Simulation summary

HSE06 ΔSCF on r²SCAN+rVV10 geometries predicts that a C atom (in C5H8O2; bonded to 3 H and C; one of 2 alike) of reacted acetylacetone (enol) (turned into C6H11O2 (with CH3 from the slab, on Si)) on amorphous SiO2 with 2.1 OSiMe3 and 2.1 OH per nm² (coverage 0.69 per nm²) (remark: not checked against measurements; one small patch, and a learned potential made the glass; the surface is metastable, as it has a lower form; other products may be lower) has a core-level C 1s binding-energy shift relative to C bonded to 3 H and C in gaseous Hacac, a mean over 2 such atoms of -1.62 eV. PBEsol ΔSCF on r²SCAN+rVV10 geometries predicts that a C atom (in C3H8HfN; bonded to 3 H and C) of the adsorbed product of the step O-H* + (O)2Hf(NEtMe)2* → (O)3Hf(NEtMe)* + HNEtMe (earlier: Hf(NEtMe)4 binds at O-H and loses NEtMe as HNEtMe, then the grafted group loses NEtMe as HNEtMe to another O-H) on hydroxylated monoclinic HfO2(001), with 7.6 bridging OH per nm² (coverage 0.95 per nm²) (remark: not checked against measurements; the product may have lower forms) has a BE(C 1s) − BE(C 1s of C bonded to 3 H and one C in Hf(NEtMe)4 gas) of -0.14 eV.